DFT results

compound; symmetry; theory; result
F8 Mo1 Rb3; Cmc2₁; r2SCAN+U shifted to the HSE06 gap; "long-wavelength refractive index 1.56; ε∞ 2.43; refractive index n (λ = 589 nm) 1.58; birefringence Δn at long wavelengths 0.017; birefringence at 589 nm 0.018; direct-transition absorption onset at α = 1 × 10⁴ cm⁻¹ 3.00 eV"
Ce1 Na3 Pa2 Te6; C2/m; r2SCAN+rVV10; magnetization M 0.0 Bohr magnetons per atom